DFT results

Mo2Ni2NaO10H3 (C2/m) by r2SCAN+U -> electron effective mass along a direction 3° from [100] 2.7 m₀, electron m* (∥ b) 9.1 m₀, conduction-band effective mass at 3° from the normal to the (001) plane 25 m₀
AlHfSc2N (P4/mmm) by r²SCAN -> V_zz at the Sc nucleus -7.11 ×10²¹ V/m², EFG asymmetry parameter η at the Sc site 0.30, magnitude of e²qQ/h at the Sc site 37.8 MHz, max. NQR freq. (Sc) 8.02 MHz, V_zz at the Hf nucleus -46.8 ×10²¹ V/m², EFG asymmetry parameter η at the Hf site 0.00
GaIr4Ca2Ge3 (P-4m2) by r²SCAN -> Bader partial charge averaged over Ca sites 1.45 e, Bader partial charge averaged over Ir sites -1.12 e, Bader partial charge averaged over Ga sites 0.58 e, Bader partial charge averaged over Ge sites 0.33 e
cotunnite-type EuCl2 by HSE -> calculated E_gap 3.37 eV
Sc2Ni3Si5 (Cmc21) by r²SCAN -> worst-axis ρ_0λ 207 ×10⁻¹⁶ Ω m²
Ca3Cu2Al4 (C2/m) by r²SCAN -> ΔE_f -0.25 eV/atom
AcNa2KI6 (R3) by r2SCAN+rVV10 -> calculated E_gap 4.44 eV
La4As2TeS (Imma) by r2SCAN+rVV10 -> PDOS(E_F) of sulfur 3p orbitals per eV per atom of S 0.051